First-principles data

[r²SCAN ΔSCF on r²SCAN+rVV10 geometries] hydrogen-passivated Si(110) surface with one H per outermost Si atom, surface Si atom (bonded to 3 Si, and to Si of the adsorbate; 0.2 Å above the adsorbate-free surface's top heavy atom) beside the adsorbed product of the step Si-H* + SiMe3(NMe2) → Si-SiMe3* + HNMe2, adsorbate coverage of 0.80 per nm² (remark: its lab check passed, but had no case like this; the product may have lower forms): core-level Si 2p3/2 binding energy (from the vacuum level of the adsorbate-free surface, calibrated to one measured line) = 103.89 eV, core-level Si 2p3/2 binding-energy shift (relative to the substrate's own line) = 0.00 eV, initial-state part of the Si 2p3/2 shift (relative to the substrate's own line) = -0.14 eV, final-state (screening) part of the Si 2p3/2 shift (relative to the substrate's own line) = 0.14 eV
[PBEsol ΔSCF on r²SCAN+rVV10 geometries] clean (010)-oriented NiSi surface (Pnma convention, b shorter than a and c), surface Si atom (bonded to 4 Ni, and to O of the adsorbate; 0.1 Å above the adsorbate-free surface's top heavy atom; one of 2 alike) beside reacted O2 (split into 2 × O (on Si)), adsorbate coverage of 0.89 per nm² (remark: its lab check passed, but had no case like this; the thin slab distorts; the surface is metastable, as it has a lower form; other products may be lower): core-level Si 2p3/2 binding energy (from the Fermi level, calibrated to one measured line) = 99.95 eV, core-level Si 2p3/2 binding-energy shift (relative to the substrate's own line) = 0.19 eV
[PBEsol ΔSCF on r²SCAN+rVV10 geometries] α-cristobalite SiO2(101) slab terminated by 2.4 Me3SiO and 2.4 OH groups per nm² of surface, surface Si atom (bonded to O and 2 C, and to C of the adsorbate; 1.4 Å below the adsorbate-free surface's top heavy atom) beside reacted hexafluorobutadiene (turned into C5H3F6 (with CH3 from the slab, on Si)), adsorbate coverage of 0.61 per nm² (remark: its lab check passed, but had no case like this; one of several forms of this termination; other products may be lower): core-level Si 2p3/2 binding energy (from the vacuum level of the adsorbate-free surface, calibrated to one measured line) = 106.07 eV, core-level Si 2p3/2 binding-energy shift (relative to the substrate's own line) = -1.51 eV
[r²SCAN ΔSCF on r²SCAN+rVV10 geometries] bare β-Si3N4(0001), surface Si atom (bonded to 3 N, and to O of the adsorbate; 0.2 Å below the adsorbate-free surface's top heavy atom) beside intact adsorbed O2, coverage 0.67 per nm² (remark: its lab check passed, but had no case like this; the surface is metastable, as it has a lower form; at best metastable, as a reacted form is lower): core-level Si 2p3/2 binding energy (from the vacuum level of the adsorbate-free surface, calibrated to one measured line) = 106.52 eV, core-level Si 2p3/2 binding-energy shift (relative to the substrate's own line) = -0.29 eV, initial-state part of the Si 2p3/2 shift (relative to the substrate's own line) = -0.40 eV, final-state (screening) part of the Si 2p3/2 shift (relative to the substrate's own line) = 0.11 eV
[r²SCAN ΔSCF on r²SCAN+rVV10 geometries] bare C54-TiSi2(001), surface Si atom (bonded to 2 Si and 4 Ti, and to Ga of the adsorbate; 0.1 Å below the adsorbate-free surface's top heavy atom) beside intact adsorbed GaMe3, coverage 0.64 per nm² (remark: its lab check passed, but had no case like this; the thin slab distorts; the surface is metastable, as it has a lower form; at best metastable, as a reacted form is lower): core-level Si 2p3/2 binding energy (from the Fermi level, calibrated to one measured line) = 98.94 eV, core-level Si 2p3/2 binding-energy shift (relative to the substrate's own line) = -0.04 eV, initial-state part of the Si 2p3/2 shift (relative to the substrate's own line) = 0.04 eV, final-state (screening) part of the Si 2p3/2 shift (relative to the substrate's own line) = -0.08 eV
[r²SCAN ΔSCF on r²SCAN+rVV10 geometries] Mo(110)-(2×1)-O (θ = 1/2, 3-fold hollow sites), Si atom (in Cl2HSi; bonded to H and 2 Cl, and to O of the surface) of reacted SiHCl3 (split into Cl2HSi (on O) and Cl (on Mo)), adsorbate coverage of 0.89 per nm² (remark: its lab check passed, but had no case like this; other products may be lower): core-level Si 2p3/2 binding energy (from the Fermi level, calibrated to one measured line) = 102.85 eV
[PBEsol ΔSCF on r²SCAN+rVV10 geometries] bare cubic TaN(100), distorted, Si atom (in SiH2; bonded to 2 H, and to N and 2 Ta of the surface) of reacted trisilylamine (split into SiH2 (on N and Ta), 3 × H (on Ta) and H4NSi2 (on N and Ta)), coverage 0.65 per nm² (remark: its lab check passed, but had no case like this; the thin slab distorts; the surface is metastable, as it has a lower form; the slab is probably too thin, so it may be 0.4 eV off; other products may be lower): core-level Si 2p3/2 binding energy (from the Fermi level, calibrated to one measured line) = 100.33 eV
[RPBE ΔSCF on r²SCAN+rVV10 geometries] Ru(0001), with a quarter layer of O in hcp hollows (2×2), Si atom (bonded to 3 H, and to 3 Ru of the surface) of intact adsorbed SiH3, coverage 0.99 per nm² (remark: its lab check passed, but had no case like this; at best metastable, as a reacted form is lower): core-level Si 2p3/2 binding energy (from the Fermi level, calibrated to one measured line) = 99.47 eV
[PBEsol ΔSCF on r²SCAN+rVV10 geometries] clean CoSi2(111) surface with Si–Co–Si trilayer termination, surface Si atom (bonded to 3 Co and 2 Si, and to F of the adsorbate; level with the adsorbate-free surface's top heavy atom; one of 2 alike) beside intact adsorbed TiF4, adsorbate coverage of 0.91 per nm² (remark: its lab check passed, but had no case like this): core-level Si 2p3/2 binding energy (from the Fermi level, calibrated to one measured line) = 99.96 eV, core-level Si 2p3/2 binding-energy shift (relative to the substrate's own line) = 0.38 eV
[PBEsol ΔSCF on r²SCAN+rVV10 geometries] hydroxylated m-HfO2(-111) with terminal and bridging OH coverages of 2.3 and 2.3 nm⁻², Si atom (bonded to 3 H and Si) of intact adsorbed Si2H6, adsorbate coverage of 0.76 per nm² (remark: its lab check passed, but had no case like this): core-level Si 2p3/2 binding energy (from the vacuum level of the adsorbate-free surface, calibrated to one measured line) = 104.74 eV
[r²SCAN ΔSCF on r²SCAN+rVV10 geometries] GaN(10-10), with one NH2 on each top Ga and one H on each top N, Si atom (in C3H9Si; bonded to 3 C, and to N of the surface) of the adsorbed product of the step N-H* + SiMe3(NMe2) → N-SiMe3* + HNMe2, coverage 1.01 per nm² (remark: its lab check passed, but had no case like this; the product may have lower forms): core-level Si 2p3/2 binding energy (from the vacuum level of the adsorbate-free surface, calibrated to one measured line) = 104.61 eV